First-principles data

formula & system & method & remark & ¹⁷O quadrupole coupling C_Q (eQV_zz/h) [MHz] & electric-field-gradient (EFG) asymmetry η \\
\hline
low-density non-crystalline InGaZnO$_{4}$ (mass density 5.53 g/cm³) & O atom (bonded to 1 In, 1 Ga and 1 Zn; 3.97 Å from the defect) at an O vacancy holding two H (charge 0; as two H on metals; the missing O was bonded to 2 In and 1 Zn; nearest metals In at 2.0 Å, Zn at 2.1 Å, In at 2.1 Å, Zn at 3.6 Å and Zn at 3.6 Å) & r2SCAN & such values missed their lab check; a learned potential made the glass & 5.41 & 0.59 \\